Simulation summary

Q: What does r2SCAN give for YPt₂Ge (Pnma)?
A: The formation energy from the elements is -1.11 eV per atom.

Task: estimate the AM05 result for ordered Mo₀.₂₅W₀.₇₅Pt (Fmm2) (remark: doubtful: it includes the strain energy of another functional's geometry).
Answer: formation energy from the elements -0.28 eV per atom

Task: estimate the MACE-MPA-0 (machine-learned potential) result for Ba₂La₄Sb₃O₂ (I4/mmm).
Answer: formation energy from the elements -1.80 eV per atom

Q: What does PBEsol give for ordered InP₀.₄Sb₀.₆ (Immm)?
A: The formation energy from the elements is 0.02 eV per atom.